Simulation summary

We ran GGA-PBEsol on orthorhombic TaNb2Mo3(010) (Cmmm) (slab thickness = 9.2 Å) and found that its density of electronic states g(E) within roughly 0.2 eV on either side of the Fermi level is 0.818 states/eV per atom.
We ran PET-OMat-S (machine-learned potential) on a neutral vacant silver site (site 4 of 5) in tetragonal MgAg12Sn3 (P4/mmm) (32-atom simulation cell, with respect to the elemental phases) and found that its ΔEf is 0.55 eV.
We ran GGA-PBEsol on ruthenium-site tin (site 2 of 2) in six-layer hexagonal barium ruthenate (substitution level 1/6) and found that its energy of substitution is -1.11 eV.
We ran HISS on tetragonal ordered In0.5Ga0.25Al0.25Te(100) (I-42m) (slab thickness = 16.6 Å) (remark: doubtful: the cells may differ in a second way, such as a distortion that only some of them made, so their differences needn't come from the stated change) and found that its ionization potential (IP) is 5.61 eV.
We ran HISS on a neutral sulfur-on-bromine antisite defect in a sheet of ZrS2Br2 (30 atoms per supercell) (remark: doubtful) and found that its calculated largest Eg near the Fermi energy is 1.447 eV.
When a neutral vacant magnesium site in tetragonal MgTi2Rh3 (P4/mmm) (24-atom simulation cell, with respect to the elemental phases) is calculated with MACE-MPA-0 (machine-learned potential), the ΔEf is 2.15 eV.
We ran MACE-MPA-0 (machine-learned potential) on the (010) surface of ZrTi3N2 (Amm2) (13.9 Å film) and found that its γ_surf is 1.98 J/m^2.
When titanium-site rhodium in hexagonal Ti3Se4 (P63/m) (substitution level 1/12) is calculated with HSE (remark: doubtful: it includes the strain energy of another functional's geometry), the energy of substitution is 2.30 eV.